Computed values

Formula, Space group, System, Method, Result
ordered Sn₀.₅Ge₀.₅, F-43m, -, GGA-PBEsol, GH 30.38 GPa; Young's modulus E in the Hill approximation 76.39 GPa; elastic stiffness c11 81.72 GPa; elastic stiffness c12 37.81 GPa; elastic stiffness c44 37.76 GPa
TiSSe, P3m1, fixed ZrSSe cell, PBE+D3(BJ), GH 16.37 GPa; Young's modulus E in the Hill approximation 35.35 GPa; elastic stiffness c11 73.79 GPa; elastic stiffness c12 9.93 GPa; elastic stiffness c13 -1.65 GPa